Calculated properties

Task: estimate the r2SCAN+rVV10 result for cobalt platinum telluride (CoPt₂Te₆) (C2/m).
Answer: interband contribution to ε_2 at 3 eV 13 and interband contribution to ε_2 at 5 eV 8.8

Q: What does DFT-r2SCAN give for YNi4Al (Cmmm)?
A: The interband contribution to ε_2 at 3 eV is 10 and the interband contribution to ε_2 at 5 eV is 6.2.

Task: estimate the DFT-r2SCAN result for ScNiPb (P-62m).
Answer: interband contribution to ε_2 at 0.5 eV 4.1, interband contribution to ε_2 at 0.75 eV 23, interband contribution to ε_2 at 1 eV 38, interband contribution to ε_2 at 1.25 eV 26, interband contribution to ε_2 at 1.5 eV 29 and interband contribution to ε_2 at 2 eV 20

Task: estimate the DFT-r2SCAN result for intermetallic Sr₂Zn₅Sn₃ (Ibam).
Answer: interband contribution to ε_2 at 3 eV 19 and interband contribution to ε_2 at 5 eV 5.1

Task: estimate the DFT-r2SCAN result for Ag4In (Fdd2).
Answer: interband contribution to ε_2 at 3 eV 6.2 and interband contribution to ε_2 at 5 eV 3.0

Q: What does DFT-r2SCAN give for titanium gallium carbide (Ti₆GaC₄) (Cmcm)?
A: The interband contribution to ε_2 at 0.5 eV is 29, the interband contribution to ε_2 at 0.75 eV is 30, the interband contribution to ε_2 at 1 eV is 21, the interband contribution to ε_2 at 1.25 eV is 23, the interband contribution to ε_2 at 1.5 eV is 20 and the interband contribution to ε_2 at 2 eV is 19.

Task: estimate the DFT-r2SCAN result for intermetallic Ti₄VMn₅ (P4/mmm).
Answer: interband contribution to ε_2 at 0.5 eV 60, interband contribution to ε_2 at 0.75 eV 53, interband contribution to ε_2 at 1 eV 31, interband contribution to ε_2 at 1.25 eV 22, interband contribution to ε_2 at 1.5 eV 21 and interband contribution to ε_2 at 2 eV 17

Task: estimate the DFT-r2SCAN result for Ta2Nb3 (Fmmm).
Answer: interband contribution to ε_2 at 0.5 eV 40, interband contribution to ε_2 at 0.75 eV 12, interband contribution to ε_2 at 1 eV 9.5, interband contribution to ε_2 at 1.25 eV 10, interband contribution to ε_2 at 1.5 eV 10 and interband contribution to ε_2 at 2 eV 12

Task: estimate the DFT-r2SCAN result for intermetallic Co₂Al₃ (I4/mmm).
Answer: interband contribution to ε_2 at 0.5 eV 21, interband contribution to ε_2 at 0.75 eV 12, interband contribution to ε_2 at 1 eV 15, interband contribution to ε_2 at 1.25 eV 18, interband contribution to ε_2 at 1.5 eV 17 and interband contribution to ε_2 at 2 eV 16

Task: estimate the DFT-r2SCAN result for intermetallic V₂MnRu₅ (I4/mmm).
Answer: interband contribution to ε_2 at 0.5 eV 135, interband contribution to ε_2 at 0.75 eV 78, interband contribution to ε_2 at 1 eV 55, interband contribution to ε_2 at 1.25 eV 51, interband contribution to ε_2 at 1.5 eV 46 and interband contribution to ε_2 at 2 eV 39

Q: What does DFT-r2SCAN give for intermetallic AgAu₆Al (P4/mmm)?
A: The interband contribution to ε_2 at 0.5 eV is 78, the interband contribution to ε_2 at 0.75 eV is 29, the interband contribution to ε_2 at 1 eV is 14, the interband contribution to ε_2 at 1.25 eV is 7.8, the interband contribution to ε_2 at 1.5 eV is 4.9 and the interband contribution to ε_2 at 2 eV is 6.4.

Q: What does DFT-r2SCAN give for MgCoSi3 (Cmmm)?
A: The interband contribution to ε_2 at 0.5 eV is 40, the interband contribution to ε_2 at 0.75 eV is 29, the interband contribution to ε_2 at 1 eV is 28, the interband contribution to ε_2 at 1.25 eV is 22, the interband contribution to ε_2 at 1.5 eV is 16 and the interband contribution to ε_2 at 2 eV is 14.

Task: estimate the DFT-r2SCAN result for strontium aluminum silicide (Sr₂Al₃Si) (Pmm2).
Answer: interband contribution to ε_2 at 3 eV 17 and interband contribution to ε_2 at 5 eV 5.4

Task: estimate the DFT-r2SCAN result for intermetallic Pt₃AuSn₆ (R3̄m).
Answer: interband contribution to ε_2 at 3 eV 14 and interband contribution to ε_2 at 5 eV 7.4

Task: estimate the DFT-r2SCAN result for intermetallic Hf₆PtBi (Pm3̄).
Answer: interband contribution to ε_2 at 3 eV 12 and interband contribution to ε_2 at 5 eV 8.8

Q: What does r2SCAN+rVV10 give for calcium molybdenum telluride (CaMo₆Te₆) (P6̄)?
A: The interband contribution to ε_2 at 3 eV is 18 and the interband contribution to ε_2 at 5 eV is 13.

Q: What does DFT-r2SCAN give for BaRuAl4 (Pmma)?
A: The interband contribution to ε_2 at 0.5 eV is 41, the interband contribution to ε_2 at 0.75 eV is 26, the interband contribution to ε_2 at 1 eV is 22, the interband contribution to ε_2 at 1.25 eV is 18, the interband contribution to ε_2 at 1.5 eV is 13 and the interband contribution to ε_2 at 2 eV is 13.

Q: What does DFT-r2SCAN give for La2Rh2PtSi3 (Amm2)?
A: The interband contribution to ε_2 at 0.5 eV is 62, the interband contribution to ε_2 at 0.75 eV is 45, the interband contribution to ε_2 at 1 eV is 29, the interband contribution to ε_2 at 1.25 eV is 25, the interband contribution to ε_2 at 1.5 eV is 20 and the interband contribution to ε_2 at 2 eV is 14.

Task: estimate the DFT-r2SCAN result for barium nickel arsenide (BaNi₂As₄) (Immm).
Answer: interband contribution to ε_2 at 0.5 eV 23, interband contribution to ε_2 at 0.75 eV 31, interband contribution to ε_2 at 1 eV 24, interband contribution to ε_2 at 1.25 eV 23, interband contribution to ε_2 at 1.5 eV 22 and interband contribution to ε_2 at 2 eV 17

Task: estimate the DFT-r2SCAN result for intermetallic ZrTa₃ (Cmmm).
Answer: interband contribution to ε_2 at 0.5 eV 118, interband contribution to ε_2 at 0.75 eV 55, interband contribution to ε_2 at 1 eV 31, interband contribution to ε_2 at 1.25 eV 19, interband contribution to ε_2 at 1.5 eV 11 and interband contribution to ε_2 at 2 eV 6.9

Task: estimate the DFT-r2SCAN result for intermetallic Sc₂MgAg₃ (P3̄m1).
Answer: interband contribution to ε_2 at 0.5 eV 95, interband contribution to ε_2 at 0.75 eV 31, interband contribution to ε_2 at 1 eV 16, interband contribution to ε_2 at 1.25 eV 11, interband contribution to ε_2 at 1.5 eV 9.4 and interband contribution to ε_2 at 2 eV 7.9

Q: What does DFT-r2SCAN give for niobium zinc antimonide (Nb₅ZnSb₂) (I4/mcm)?
A: The interband contribution to ε_2 at 3 eV is 15 and the interband contribution to ε_2 at 5 eV is 9.9.

Q: What does DFT-r2SCAN give for intermetallic La₁₂Ru₆Sn (Im3̄)?
A: The interband contribution to ε_2 at 0.5 eV is 52, the interband contribution to ε_2 at 0.75 eV is 40, the interband contribution to ε_2 at 1 eV is 35, the interband contribution to ε_2 at 1.25 eV is 35, the interband contribution to ε_2 at 1.5 eV is 33 and the interband contribution to ε_2 at 2 eV is 23.

Task: estimate the DFT-r2SCAN result for PrRhSi2 (Cmcm).
Answer: interband contribution to ε_2 at 0.5 eV 45, interband contribution to ε_2 at 0.75 eV 29, interband contribution to ε_2 at 1 eV 23, interband contribution to ε_2 at 1.25 eV 17, interband contribution to ε_2 at 1.5 eV 12 and interband contribution to ε_2 at 2 eV 13